DFT results

MoAs (P-6m2), -3% uniaxial strain along [0001] by HSEsol+SOC -> N(E) within ~0.2 eV of E<sub>F</sub> 0.385 states/eV per atom, average band velocity magnitude at E<sub>F</sub> 6.146 10⁵ m/s
InAuBaGe<sub>2</sub> (I4mm) by DFT-LDA -> N(E) within ~0.2 eV of E<sub>F</sub> 0.355 states/eV per atom
SnPd<sub>2</sub>Cu (Fm-3m), lattice fixed to that of HfPd<sub>2</sub>Sn by SCAN -> N(E) within ~0.2 eV of E<sub>F</sub> 0.426 states/eV per atom, average band velocity magnitude at E<sub>F</sub> 8.587 10⁵ m/s
PdLaTe (P-6m2) by r2SCAN meta-GGA -> N(E) within ~0.2 eV of E<sub>F</sub> 0.787 states/eV per atom, average band velocity magnitude at E<sub>F</sub> 3.314 10⁵ m/s, orientationally averaged unscreened plasma frequency 3.280 eV, intraband plasma frequency ω<sub>p</sub> (E ∥ ab) 2.884 eV, ħω_p,c 3.954 eV, direction-averaged ρλ 16.53 10⁻¹⁶ Ω m²